First-principles data

GaHgInTe4 (space group I-4) by PBEsol → lowest optical phonon frequency at Γ (imaginary shown as negative) 40.01 cm^-1
CaF6Pb (space group R-3) by PBEsol (remark: doubtful: two programs disagree under PBEsol) → lowest optical phonon frequency at Γ (imaginary shown as negative) 58.89 cm^-1
Cl6Na2PbSn (space group R3) by PET-OMAD-S (machine-learned potential) → lowest optical phonon frequency at Γ (imaginary shown as negative) 40.09 cm^-1
Ba2LaO6Ta (space group R-3) by PBEsol → lowest optical phonon frequency at Γ (imaginary shown as negative) 31.54 cm^-1, average high-frequency dielectric constant 4.734, n∞ (orientational average) 2.176, optical anisotropy Δn (ne − no) -0.032
Z-phase CrNTa (space group P4/nmm), biaxially strained by -0.75% in the (001) plane by PBEsol → lowest optical phonon frequency at Γ (imaginary shown as negative) 109.2 cm^-1
ordered In0.5Al0.5As0.75Sb0.25 (space group R3m), uniaxially strained by +1% along [1-100] by SG4 → lowest optical phonon frequency at Γ (imaginary shown as negative) 25.01 cm^-1
AuPdRhZr (space group Pmmm), uniaxial strain ∥ [010]: +1.6%, transverse dimensions constant by PET-MAD-S 1.6 (machine-learned potential) → lowest optical phonon frequency at Γ (imaginary shown as negative) 107.2 cm^-1
RhVZr2 (space group P4/mmm) by HSE06 → lowest optical phonon frequency at Γ (imaginary shown as negative) 121.7 cm^-1
BiLiSr (space group P63/mmc) by SOGGA11 → lowest optical phonon frequency at Γ (imaginary shown as negative) -428.9 cm^-1, optical absorption threshold at 10 per micron 1.975 eV, R(589 nm) 49.90 %, 589 nm refractive index 5.467, imaginary refractive index (589 nm) 1.351, 193 nm refractive index 0.903
S2TeZn3 (space group I212121), biaxially strained by +3% in the (001) plane by r2SCAN → lowest optical phonon frequency at Γ (imaginary shown as negative) 54.05 cm^-1
HfO3Sn (space group R3m) by r2SCAN → lowest optical phonon frequency at Γ (imaginary shown as negative) 133.2 cm^-1, average high-frequency dielectric constant 5.208, n∞ (orientational average) 2.282, optical anisotropy Δn (ne − no) -0.088
CuNbNiTa (space group P4mm) by PET-OMat-S (machine-learned potential) → lowest optical phonon frequency at Γ (imaginary shown as negative) 117.9 cm^-1